DFT results

At the r2SCAN+rVV10 level, Tl on the Cd site in tetragonal BeCd4Te5 (I-4) (1 out of 12) shows a net spin moment of the cell of 0.918 μB and a largest spin moment on one atom of 0.151 μB. According to rVV10, Zr on the Ga site in rhombohedral GaS (R-3m) (1 out of 14) has a net spin moment of the cell of 0.992 μB and a largest spin moment on one atom of 0.379 μB. At the AK13 level, the neutral vanadium self-interstitial in rhombohedral V2CrGaO6 (R3) (40 atoms per supercell) shows a net spin moment of the cell of 9.002 μB and a largest spin moment on one atom of 2.778 μB. According to r2SCAN meta-GGA, Ge substituting for Ga in Ga2SSe2 (I41md) (1 in 12) (remark: doubtful) has a net spin moment of the cell of 0.333 μB and a largest spin moment on one atom of 0.055 μB. According to DFT-LDA, N on the O site (4-fold site) in monoclinic ScHf2NbO8 (C2) (1 out of 16) has a net spin moment of the cell of 1 μB and a largest spin moment on one atom of 0.543 μB. At the TASK level, Au substituting for Hg in HgZn2S2Se (P3m1) (1 in 4) (remark: doubtful: the moment doesn't fit the electron count, so bands are partly filled on this k-mesh) shows a net spin moment of the cell of 0.776 μB and a largest spin moment on one atom of 0.194 μB. At the MS0 level, a neutral Mn-on-Sc antisite in Sc2MnS4 (Fd-3m) (28-atom cell) (remark: not the ground state) shows a net spin moment of the cell of 24 μB and a largest spin moment on one atom of 4.414 μB. According to optPBE-vdW, Fe substituting for Zn in ZnO (F-43m) (1 in 16) (remark: doubtful: the moment doesn't fit the electron count, so bands are partly filled on this k-mesh) has a net spin moment of the cell of 4.407 μB and a largest spin moment on one atom of 3.661 μB. According to r2SCAN+rVV10, Sc substituting for Ta in Ba2LaTaO6 (C2/m) (1 in 4) has a net spin moment of the cell of 2 μB and a largest spin moment on one atom of 0.292 μB. According to r2SCAN meta-GGA, a neutral H interstitial in LiCoSO4F (P-1) (32-atom cell) has a net spin moment of the cell of 11 μB and a largest spin moment on one atom of 2.532 μB. According to DFT (PBEsol), Mn on the Li site (site 2 of 2) in tetragonal Li6CoO4 (P42/nmc) (with 8.33% manganese) has a net spin moment of the cell of 10 μB and a largest spin moment on one atom of 3.453 μB. At the r2SCAN meta-GGA level, Ge on the Al site in orthorhombic YAlO3 (1 out of 8) shows a net spin moment of the cell of 1 μB and a largest spin moment on one atom of 0.308 μB. At the r2SCAN+D3(BJ) level, Bi on the S site (site 2 of 3) in orthorhombic NaScP2S6 (Fdd2) (1 out of 24) shows a net spin moment of the cell of 1 μB and a largest spin moment on one atom of 0.288 μB. According to DFT (PBEsol), Si substituting for Bi in MnBiSe2I (C2/m) (16.7% Si) (remark: not the ground state) has a net spin moment of the cell of 29 μB and a largest spin moment on one atom of 4.283 μB. At the mBJ level, the neutral P vacancy in pyrite-type PtP2 (Pa-3) (24 atoms per supercell) shows a net spin moment of the cell of 1 μB and a largest spin moment on one atom of 0.340 μB. According to DFT-LDA, Ga substituting for Mg in MgO (Fm-3m) (1 in 16) (remark: doubtful: the moment doesn't fit the electron count, so bands are partly filled on this k-mesh) has a net spin moment of the cell of 0.588 μB and a largest spin moment on one atom of 0.222 μB.